bare Ru(0001), reaction HfCp(NMe2)3 → C11H22HfN3* + H* (by C-H scission; HfCp(NMe2)3 = (cyclopentadienyl)tris(dimethylamido)hafnium) at a full inhibitor layer of 2,2,6,6-tetramethyl-3,5-heptanedione (enol) (bound by Hthd → C11H19O2* + ½ H2; 1.9 per nm²), 1.57 nm² cell / r²SCAN+rVV10 / q_Bader of the reacting Ru atom at the transition state 0.01 e / q_Bader of the reacting C atom at the transition state 0.55 e / q_Bader of the reacting H atom at the transition state -0.17 e